Calculated properties

HSE06 on r2SCAN geometries gives a Ga atom (bonded to 4 O; to 5 O without the defect; 2.25 Å from the defect) at an O vacancy (charge +2; the missing O was bonded to 3 Ga; nearest metals Ga at 2.2 Å, Ga at 2.4 Å, Ga at 2.7 Å, Ga at 3.4 Å and Ga at 3.5 Å) in am-Ga<sub>2</sub>O<sub>3</sub> (remark: such values missed their lab check; a learned potential made the glass) a quadrupole coupling C_Q of ⁷¹Ga of -23.4 MHz.
LAK on r2SCAN geometries predicts that a Ga atom (bonded to 4 O at 1.77 to 1.94 Å) in amorphous InGaZnO4 (cooled at 3 K/ps) (defect-free, quenched sample 7) (remark: such values missed their lab check; a learned potential made the glass) has a quadrupole coupling C_Q of ⁷¹Ga of 27.1 MHz.
DFT-r2SCAN gives a Ga atom (bonded to 4 O; 3.45 Å from the defect) at interstitial H (charge -1; as a hydroxyl; nearest metals In at 2.6 Å, In at 2.6 Å, In at 2.8 Å, Zn at 3.1 Å and In at 3.2 Å) in amorphous In-Ga-Zn oxide (In:Ga:Zn = 2:2:1) (remark: such values missed their lab check; a learned potential made the glass; metals trap two of the electrons, and in HSE06 such forms are almost never as stable as charge +1; includes a lasting rearrangement of the glass) a quadrupole coupling C_Q of ⁷¹Ga of -13.4 MHz and a field-gradient asymmetry η of 0.66.
LAK on r2SCAN geometries gives a Ga atom (bonded to 4 O; 3.70 Å from the defect) at interstitial H (charge +1; as a hydroxyl; nearest metals Ga at 2.6 Å, Zn at 2.6 Å, Ga at 2.6 Å, Ga at 2.9 Å and Ga at 3.3 Å) in amorphous phase of In-Ga-Zn-O with 2:3:1 cation stoichiometry (remark: such values missed their lab check; a learned potential made the glass) a quadrupole coupling C_Q of ⁷¹Ga of -8.7 MHz.
DFT-r2SCAN predicts that a Ga atom (bonded to 5 O; 2.69 Å from the defect) at an O vacancy holding one H (charge -1; as H on metal; the missing O was bonded to 3 In and 1 Ga; nearest metals Ga at 1.3 Å, In at 1.7 Å, In at 2.6 Å, In at 2.6 Å and In at 3.7 Å) in amorphous indium-gallium oxide (3:1 In:Ga) (remark: such values missed their lab check; a learned potential made the glass; metals trap two of the electrons, and in HSE06 such forms are almost never as stable as charge +1; the sign means little, as η is near 1) has a quadrupole coupling C_Q of ⁷¹Ga of 15.6 MHz and a field-gradient asymmetry η of 0.92.
DFT-r2SCAN gives a Ga atom (bonded to 4 O; to 5 O without the defect; 2.27 Å from the defect) at an O vacancy (charge +2; the missing O was bonded to 3 Ga and 1 Zn; nearest metals Ga at 2.1 Å, Ga at 2.3 Å, Ga at 2.8 Å, Zn at 2.9 Å and Ga at 3.1 Å) in amorphous gallium-zinc oxide (5:1 Ga:Zn) (remark: such values missed their lab check; a learned potential made the glass; includes a lasting rearrangement of the glass) a quadrupole coupling C_Q of ⁷¹Ga of 14.7 MHz and a field-gradient asymmetry η of 0.75.
LAK on r2SCAN geometries gives a Ga atom (bonded to 4 O; 2.73 Å from the defect) at interstitial H (charge +1; as a hydroxyl; nearest metals Ga at 2.3 Å, Zn at 2.5 Å, In at 2.7 Å, Ga at 2.7 Å and Zn at 2.8 Å) in amorphous phase of In-Ga-Zn-O with 2:1:1 cation stoichiometry (remark: such values missed their lab check; a learned potential made the glass) a quadrupole coupling C_Q of ⁷¹Ga of 16.8 MHz.
DFT-r2SCAN gives a Ga atom (with a share of the trapped electrons; neighbours O at 1.90, 1.92 and 1.95 Å; nearest metal Ga at 2.40 Å; 1.79 Å from the defect) at an O vacancy holding one H (charge -1; as H on metal; the missing O was bonded to 3 Ga; nearest metals Ga at 1.6 Å, Ga at 1.8 Å, Ga at 2.1 Å, Ga at 3.4 Å and Ga at 3.6 Å) in amorphous phase of In-Ga-Zn-O with 1:3:2 cation stoichiometry (remark: such values missed their lab check; a learned potential made the glass; metals trap two of the electrons, and in HSE06 such forms are almost never as stable as charge +1) a quadrupole coupling C_Q of ⁷¹Ga of -23.6 MHz and a field-gradient asymmetry η of 0.69.
LAK on r2SCAN geometries gives a Ga atom (bonded to 4 O at 1.81 to 1.94 Å) in amorphous In-Ga-Zn oxide (In:Ga:Zn = 1:1:2) (defect-free, quenched sample 6) (remark: such values missed their lab check; a learned potential made the glass; the sign means little, as η is near 1) a quadrupole coupling C_Q of ⁷¹Ga of 20.7 MHz.
HSE06 on r2SCAN geometries predicts that a Ga atom (bonded to 5 O; to 4 O without the defect; 2.45 Å from the defect) at interstitial H (charge -1; as a hydroxyl; nearest metals Ga at 2.4 Å, Ga at 2.5 Å, Ga at 2.5 Å, Ga at 2.8 Å and In at 2.9 Å) in amorphous indium-gallium oxide (1:1 In:Ga) (remark: such values missed their lab check; a learned potential made the glass; it may ionize in a larger cell; metals trap two of the electrons, and in HSE06 such forms are almost never as stable as charge +1; includes a lasting rearrangement of the glass) has a quadrupole coupling C_Q of ⁷¹Ga of -20.2 MHz.
DFT-r2SCAN gives a Ga atom (bonded to 5 O at 1.87 to 2.19 Å) in amorphous phase of In-Ga-Zn-O with 2:1:3 cation stoichiometry (non-defective cell, melt-quench realization 2) (remark: such values missed their lab check; a learned potential made the glass; the sign means little, as η is near 1) a quadrupole coupling C_Q of ⁷¹Ga of -16.7 MHz and a field-gradient asymmetry η of 1.
LAK on r2SCAN geometries gives a Ga atom (bonded to 4 O; 3.49 Å from the defect) at an O vacancy holding one H (charge +1; as H on metal; the missing O was bonded to 2 Ga and 2 Zn; nearest metals Ga at 1.8 Å, Ga at 2.3 Å, Zn at 2.3 Å, Zn at 2.5 Å and Zn at 3.2 Å) in amorphous phase of In-Ga-Zn-O with 1:3:6 cation stoichiometry (remark: such values missed their lab check; a learned potential made the glass) a quadrupole coupling C_Q of ⁷¹Ga of -16.4 MHz.